Si/Cu(111) adlayer system with atomic Si (A = 0.9 nm²) was studied in r²SCAN+rVV10//rev-vdW-DF2, where its mean formation energy per adsorbate (1.1 per nm², against SiH4(g) and H2(g)) equals 0.35 eV, its mean formation energy per adsorbate (13.3 per nm², against SiH4(g) and H2(g)) equals -0.39 eV and its mean formation energy per adsorbate (14.4 per nm², against SiH4(g) and H2(g)) equals -0.39 eV.

Within B2GP-PLYP-D3(BJ)//ωB97X-D3(BJ), the gas-phase dissociation AsH(vinyl) → As(vinyl) + H (remark: not checked against measurements) is found to have a bond dissociation energy at 0 K of 2.84 eV.

Within RPBE on rescaled r²SCAN geometries, a free-standing 0.75 nm diameter [111] nanowire of PtAl (P213) (26 atoms per repeat, as Al13Pt13) (remark: not checked against measurements; partly reconstructed from the ideal cut) is found to have an excess energy over the bulk crystal (0 K) of 0.828 eV/atom and an excess energy per nominal surface area (0 K) of 1.68 J/m².

An In atom (bonded to 5 O; 3.03 Å from the defect) at interstitial H (charge +1; as a hydroxyl; nearest metals In at 2.7 Å, In at 2.8 Å, In at 2.8 Å, In at 3.0 Å and In at 3.0 Å) in amorphous In-Ga oxide (In:Ga = 3:1) was studied in r²SCAN (remark: not checked against measurements; a learned potential made the glass; includes a lasting rearrangement of the glass; without the cell's charged background, about 0.2 eV higher per unit of positive charge; with the core hole its sign may differ), where its initial-state In 1s binding-energy shift (relative to its element's mean in the defect-free film) equals 0.00 eV and its initial-state In 1s binding-energy shift (relative to the same atom without the defect) equals -0.09 eV.

Within ωB97X-D3(BJ), an intermediate of the gas-phase reaction Zr(N(CH3)2)4 + cyclo[NHSiH2NHSiH2] → Zr(NHSiH2NHSiH2N(CH3)2)(N(CH3)2)3 (singlet, with both the old and the new bonds; second reactant: a molecular model of a silazane ring of two Si; surface modeled: silicon nitride) is found to have a Si-N distance (bond that the reaction forms) of 1.96 Å and a Si-N Mayer bond order (bond that the reaction forms) of 0.69.

Within RPBE, the (111) twin boundary in C54 TiSi₂ (lattice parameters labelled so that a < b < c) (remark: not checked against measurements; the cut leaves faces that lie above the crystal's plain ones) is found to have a work of separation of 2.54 J/m².

CaTiO₃ perovskite (1 Ga replacing Ti, 1 H interstitial, 8-f.u. cell) (lowest-energy configuration found, zero stress, space group P1) was studied in r²SCAN+rVV10 (remark: not checked against measurements), where its mean bond length of Ca equals 2.455 Å, its shortest bond of Ca equals 2.308 Å, its effective coordination number of Ca equals 7.6, its largest displacement of Ca from its ideal site equals 0.37 Å, its mean bond length of Ti equals 1.951 Å and its shortest bond of Ti equals 1.812 Å.

Within r²SCAN + Boltzmann transport with a constant mean free path, ScAlGe (Cmcm) (r2SCAN structure, axes a < c < b) (remark: not checked against measurements) is found to have a transverse orbital magnetoresistance Δρ/ρ (averaged over three axes, with field times mean free path at 100 T nm) of 1.3 %, a transverse orbital magnetoresistance Δρ/ρ (averaged over three axes, with field times mean free path at 1000 T nm) of 36 %, a longitudinal orbital magnetoresistance Δρ/ρ (averaged over three axes, with field times mean free path at 100 T nm) of 0.51 % and a longitudinal orbital magnetoresistance Δρ/ρ (averaged over three axes, with field times mean free path at 1000 T nm) of 15 %.